Calculated properties

At the r²SCAN level, ScV$_2$Ge [P4$_2$/n] shows a net magnetic moment of 0.0 μB per atom.
According to r²SCAN, Ta$_3$Pt$_4$C [Cmcm] (remark: the magnetic order is undecided) has a net magnetic moment of 0.0 μB per atom.
At the r2SCAN+rVV10 level, Ag$_4$P$_3$ [P$\bar{1}$] shows a net magnetic moment of 0.0 μB per atom.
At the r²SCAN level, LiF [P4$_2$/mnm] shows a net magnetic moment of 0.0 μB per atom.
According to r2SCAN+rVV10, Mg$_3$Co$_2$Zn [Fd$\bar{3}$m] has a net magnetic moment of 0.0 μB per atom.
At the r2SCAN+U level, Li$_2$Ba$_7$SrMn$_2$W$_2$Te$_2$O$_{24}$ [R3m] shows a net magnetic moment of 0.0 μB per atom.
According to r²SCAN, RbBaNbO4 [P212121] has a net magnetic moment of 0.0 μB per atom.
At the r2SCAN+rVV10 level, Ga$_2$Se [P$\bar{3}$] shows a net magnetic moment of 0.0 μB per atom.
According to r2SCAN+rVV10, CuGa$_2$RhS$_5$ [Pc] has a net magnetic moment of 0.0 μB per atom.
At the r2SCAN+rVV10 level, Ag3RuCl6 [R-3, No. 148] shows a net magnetic moment of 0.0 μB per atom.
According to r2SCAN+rVV10, ScTi$_3$Sb$_4$ [Fmmm] has a net magnetic moment of 0.0 μB per atom.
According to r²SCAN, PdSnGe [Cmce] has a net magnetic moment of 0.0 μB per atom.
At the r2SCAN+rVV10 level, SnNbF$_6$ [P2$_1$/c] shows a net magnetic moment of 0.0 μB per atom.
At the r²SCAN level, TiNi [Pnma] shows a net magnetic moment of 0.0 μB per atom.
According to r²SCAN, Ca$_3$Y$_7$Co$_9$RuC$_{10}$ [P2] has a net magnetic moment of 0.0 μB per atom.
At the r²SCAN level, Li$_2$CoPt$_6$Ga$_3$ [I4/mmm] shows a net magnetic moment of 0.2 μB per atom.
According to r²SCAN, BaCu$_4$O$_5$ [P4/m] has a net magnetic moment of 0.0 μB per atom.
At the r2SCAN+rVV10 level, K$_3$BiCd$_2$O$_6$ [C2/m] shows a net magnetic moment of 0.0 μB per atom.
According to r²SCAN, TiPtCu$_2$ [Pm] has a net magnetic moment of 0.0 μB per atom.
According to r²SCAN, ScGa$_2$N$_3$ [Pnma] has a net magnetic moment of 0.0 μB per atom.
At the r2SCAN+U level, Ni2HfO5 [Pbam] shows a net magnetic moment of 0.0 μB per atom.
At the r²SCAN level, Ga$_3$Ge$_2$ [R$\bar{3}$m] shows a net magnetic moment of 0.0 μB per atom.
According to r²SCAN, Pt$_4$Si [Ccce] has a net magnetic moment of 0.0 μB per atom.
At the r²SCAN level, Sr$_2$AlS$_3$ [P2$_1$] shows a net magnetic moment of 0.0 μB per atom.